DFT results

DFT-r2SCAN gives the (110) LaNiCu2 surface (P-1, No. 2) (film 12.1 angstroms in thickness) an average distance from each atom to its closest neighbor of 2.506 Å, a geometric slab thickness excluding atomic radii of 10.25 Å and a minimum atomic pair distance r_min of 2.392 Å. GW (G0W0@r²SCAN) gives CsSr2BiO5 (Immm) a photon energy at which the absorption coefficient reaches 10 μm⁻¹ of 4.060 eV, a reflectance at 589 nm of 10.52 %, a refractive index at a wavelength of 589 nm of 1.960, an extinction coefficient k at 589 nm of 0.000, a refractive index at a wavelength of 193 nm of 2.255 and an extinction coefficient k at 193 nm of 0.172. DFT-r2SCAN gives a neutral rhodium-on-gold antisite defect in RhAuCu2 (P4/mmm, No. 123) (32-atom host supercell) a density of states within about 0.4 eV of the Fermi energy of 1.021 states/eV per atom. HSE06+D3(BJ) predicts that a neutral missing sulfur atom (site 4 of 4) in Pt2S2SeTe (P3m1, No. 156) (36-atom host supercell) has a density of states within about 0.4 eV of the Fermi energy of 0.144 states/eV per atom. DFT-PBEsol gives ordered TaW0.8Mo0.2 (P4/mmm, No. 123) a bulk modulus K of 261 GPa. DFT-r2SCAN predicts that the (11-20) Sr6Pt2Au surface (P-31m, No. 162) (film 7.4 angstroms in thickness) has a workfunction of 2.55 eV. rVV10 predicts that the (001) Ru2Ni surface (Cmcm, No. 63) (film 10.5 angstroms in thickness) has a density of states within about 0.2 eV of the Fermi energy of 1.242 states/eV per atom. DFT-PBEsol predicts that a neutral missing selenium atom (site 1 of 2) in Sc5AsSe4 (Immm, No. 71) (30-atom host supercell) has a density of states within about 0.4 eV of the Fermi energy of 0.542 states/eV per atom. DFT-r2SCAN gives zirconium substituting for lanthanum (site 2 of 2) in La6RuIr2Rh (R3, No. 146) (1 in every 18 substituted) a density of states within about 0.4 eV of the Fermi energy of 0.558 states/eV per atom. DFT-HSE06 predicts that the (110) surface of MgCu2SnSe4 (Pmn21) (10.6 Å film) has an ionisation energy of 5.55 eV. DFT-r2SCAN predicts that the (010) YZr2Ga surface (Cmcm, No. 63) (film 10.3 angstroms in thickness) has an average distance from each atom to its closest neighbor of 2.998 Å, a geometric slab thickness excluding atomic radii of 7.826 Å and a minimum atomic pair distance r_min of 2.945 Å. PBEsol+SOC predicts that FrKCl2 (R-3m, No. 166) has an electron effective mass m* of 0.38 mₑ. DFT-r2SCAN gives SrCuGa6 (P4/mmm, No. 123) a lattice parameter a of 4.393 Å and a c of 7.832 Å. DFT-HSE06 predicts that chlorine substituting for oxygen (next to 3 Ge) in ordered Ge0.5Si0.5O2 (Pmmm, No. 47) (1 in every 32 substituted) has a computed largest E_g near the Fermi energy of 4.285 eV and a computed energy gap between occupied and unoccupied states of 0.000 eV. optPBE-vdW predicts that the (100) Co2Ag2Cu3 surface (C2/m, No. 12) (film 8.5 angstroms in thickness) (remark: doubtful: it includes the strain energy of another functional's geometry) has a surface energy σ of 1.86 J/m2. DFT-HSE06 predicts that the (010) SrAu2SnSe4 surface (I222, No. 23) (film 7.9 angstroms in thickness) has a computed minimum vertical band gap of 2.074 eV.